PBEsol on r2SCAN geometries predicts that hafnium on an aluminum site at an antiphase domain boundary lying on (111) in scandium trialuminide (Al3Sc) (Pm-3m) (with a shift of 1/2[1-10]) (remark: not checked against measurements) has a segregation energy (on the site nearest the fault plane, negative if bound) of -0.334 eV and a segregation energy (on the lowest site near the fault, negative if bound) of -1.520 eV.
r2SCAN ΔSCF gives a Zn atom (neighbours O at 1.91, 1.94 and 1.95 Å; H at 1.70 Å; nearest metal In at 2.87 Å; 1.7 Å from the defect) at an O vacancy holding one H (charge -1; as H on metal; the missing O was bonded to 2 In and 2 Zn; nearest metals Zn at 1.9 Å, Zn at 2.0 Å, In at 2.2 Å, In at 2.4 Å and Zn at 3.3 Å) in non-crystalline In-Zn oxide of metal composition In:Zn = 1:2 (remark: not checked against measurements; a learned potential made the glass; it may ionize in a larger cell; metals trap two of the electrons, and in HSE06 such forms are almost never as stable as charge +1; without the cell's charged background, about 0.2 eV higher per unit of positive charge) a core-level Zn 2p binding-energy shift (relative to its element's mean in the defect-free film) of 0.20 eV.
DFT (PBEsol) predicts that Ni_6 cluster adsorbed on a freestanding MoS2 monolayer with a top-side S vacancy concentration of 1/16 (lowest form found, unreacted with the surface) (remark: the same calculation in r2SCAN+rVV10 missed its lab check; the flat form isn't level) has an energy per atom relative to the bulk metal of 1.02 eV and a binding energy per atom against free atoms (positive if bound) of 4.44 eV.
harmonic transition-state theory on RPBE//rev-vdW-DF2 predicts that the elementary step SiClOH* + * → OH* + SiCl* on tetragonal WSi2(112) with Si termination has a log10 of the forward rate constant in s⁻¹ (200 °C) of 7.9, a log10 of the forward rate constant in s⁻¹ (300 °C) of 8.7 and a log10 of the forward rate constant in s⁻¹ (400 °C) of 9.3.